Computed values

LAK on r²SCAN geometries run on amorphous InGaZnO4 of low density (5.24 g/cm³), In atom (with a share of the trapped electrons; neighbours O at 2.04, 2.13 and 2.22 Å; nearest metal In at 2.78 Å; 2.87 Å from the defect) at interstitial H (charge -1; as a hydroxyl; nearest metals Zn at 2.3 Å, Zn at 2.6 Å, In at 2.9 Å, In at 3.0 Å and In at 3.3 Å) (remark: such values missed their lab check, which had only other elements; a learned potential made the glass; metals trap two of the electrons, and in HSE06 such forms are almost never as stable as charge +1) finished: quadrupole coupling constant C_Q of ¹¹⁵In = -376 MHz, quadrupole asymmetry parameter η = 0.83